{"formula": "alpha-quartz germanium dioxide", "sg": "P3121", "case": "neutral Ge vacancy, 27-atom supercell", "measured": "undoped GeO2 (hexagonal, quartz type, P3121): band gap = 6.6 eV", "xc": "HSE06@PBE", "calculated largest gap near E_F [eV]": 1.168, "calculated E_LUMO − E_HOMO [eV]": 0.805, "net magnetic moment of the simulation cell (spin only) [μ_B]": 4, "largest local magnetic moment (spin contribution) [μ_B]": 0.611}
{"formula": "orthorhombic Rb2Pd3Se4", "sg": "Fddd", "case": "Fe atom occupying a Pd lattice site (site 2 of 2), 1 out of 12", "xc": "r²SCAN", "remark": "doubtful: the cell, or its vacuum, may be too small for this result", "calculated largest gap near E_F [eV]": 0.573, "calculated E_LUMO − E_HOMO [eV]": 0.573}
{"formula": "SnSi4C5", "sg": "R3m", "case": "neutral Sn-on-Si antisite (site 4 of 4), 40-atom cell", "xc": "r²SCAN0", "calculated largest gap near E_F [eV]": 2.899, "calculated E_LUMO − E_HOMO [eV]": 2.899}
{"formula": "tetragonal K3TaO8", "sg": "I-42m", "case": "Rb atom occupying a K lattice site (4-fold site), 1 out of 6", "xc": "HSE03", "calculated largest gap near E_F [eV]": 5.105, "calculated E_LUMO − E_HOMO [eV]": 5.105}
{"formula": "HfSTe", "case": "neutral Te vacancy in a sheet, 36-atom simulation cell, biaxially strained in-plane by +2.4%", "xc": "PW91", "calculated largest gap near E_F [eV]": 0.512, "calculated E_LUMO − E_HOMO [eV]": 0.000}
{"formula": "rock-salt ZnO", "sg": "Fm-3m", "case": "neutral O vacancy, 54-atom cell", "measured": "undoped ZnO (P63mc): band gap = 3.4 eV (298 K)", "xc": "GGA-PBEsol", "calculated largest gap near E_F [eV]": 0.756, "calculated E_LUMO − E_HOMO [eV]": 0.756}
{"formula": "monoclinic In2GaAl2As5", "sg": "Cm", "case": "Pb atom occupying an In lattice site (site 2 of 2), 1 out of 6", "xc": "r²SCAN+rVV10", "calculated largest gap near E_F [eV]": 0.279, "calculated E_LUMO − E_HOMO [eV]": 0.000}
{"formula": "rutile (titanium dioxide)", "measured": "band gap = 3.0 eV (rutile, direct)", "xc": "HSE", "calculated largest gap near E_F [eV]": 3.368, "calculated E_LUMO − E_HOMO [eV]": 3.368}
{"formula": "AlN", "case": "sheet", "xc": "HSE03", "calculated largest gap near E_F [eV]": 3.792, "calculated E_LUMO − E_HOMO [eV]": 3.792}
{"formula": "rhombohedral ScCdAlO4", "sg": "R3m", "case": "neutral Cd on the Sc site, 28-atom supercell", "xc": "LDA", "calculated largest gap near E_F [eV]": 1.855, "calculated E_LUMO − E_HOMO [eV]": 0.000}
{"formula": "tetragonal In2GaAlAs4", "sg": "P-42m", "case": "neutral Al on the In site, 32-atom supercell", "xc": "PBE0@PBE", "calculated largest gap near E_F [eV]": 1.287, "calculated E_LUMO − E_HOMO [eV]": 1.287}
{"formula": "orthorhombic In3P2As", "sg": "Imm2", "case": "neutral As on the P site, 30-atom supercell", "xc": "HSEsol", "calculated largest gap near E_F [eV]": 0.933, "calculated E_LUMO − E_HOMO [eV]": 0.933}
{"formula": "rhombohedral KLaCl4", "sg": "R-3m", "case": "neutral Cl vacancy (10-fold site), 24-atom supercell", "xc": "HSE06@PBE", "calculated largest gap near E_F [eV]": 5.349, "calculated E_LUMO − E_HOMO [eV]": 1.415, "net magnetic moment of the simulation cell (spin only) [μ_B]": 1, "largest local magnetic moment (spin contribution) [μ_B]": 0.104}
{"formula": "B3 aluminum phosphide", "case": "Ge atom occupying an Al lattice site, 1 out of 27", "measured": "undoped AlP (F-43m): band gap = 2.45 eV (300 K, indirect)", "xc": "GGA-PBEsol", "calculated largest gap near E_F [eV]": 1.234, "calculated E_LUMO − E_HOMO [eV]": 0.000}
{"formula": "orthorhombic KAlSeTe", "sg": "Fmmm", "case": "Pb atom occupying an Al lattice site, 1 out of 8", "xc": "LDA", "calculated largest gap near E_F [eV]": 1.403, "calculated E_LUMO − E_HOMO [eV]": 0.000}
{"formula": "monoclinic Y2TaNbO8", "sg": "C2", "case": "neutral O vacancy (site 3 of 4), 24-atom supercell", "xc": "RPBE", "calculated largest gap near E_F [eV]": 2.603, "calculated E_LUMO − E_HOMO [eV]": 0.908}